Simulation summary

We ran r2SCAN molecular dynamics on one impact of a neutral 75 eV Ar atom on fluorinated monoclinic HfO2(-111) surface with 18.3 F atoms per nm² (incident along the normal, aimed at a point 0.1 Å from the highest Hf atom, on a line that passes 0.54 Å from F 1.8 Å above the top and 0.10 Å from Hf at the top, slab at 0 K) (remark: one trajectory, not a mean) and found that its total kinetic energy of the atoms remaining at the end of the 525 fs trajectory is 6.95 eV, its final potential energy gain after 525 fs is 16.96 eV and its heat carried away to the surrounding material via damping during the entire 525 fs simulation is 22.09 eV.